Simulation summary

Formula; Symmetry; Method; States at the Fermi level per eV per atom of its element (Ca 3d); States at the Fermi level per eV per atom of its element (Pd 4d); States at the Fermi level per eV per atom of its element (Zn 3d); States at the Fermi level per eV per atom of its element (Ge 4s); States at the Fermi level per eV per atom of its element (Ge 4p)
Ca2PdZn3Ge4; P-4m2; DFT-r2SCAN; 0.26; 0.40; 0.017; 0.049; 0.47